Computed values

- single gas-phase pair of neutral Rb atoms, b = 0 trajectory on the lowest electronic state found, as a function of relative translational energy: scalar-relativistic r2SCAN (remark: not checked against measurements) distance of closest approach r0 at E = 1 eV 2.705 Å, distance of closest approach r0 at E = 3 eV 2.321 Å, distance of closest approach r0 at E = 10 eV 1.924 Å, distance of closest approach r0 at E = 30 eV 1.571 Å, distance of closest approach r0 at E = 100 eV 1.196 Å, distance of closest approach r0 at E = 300 eV 0.893 Å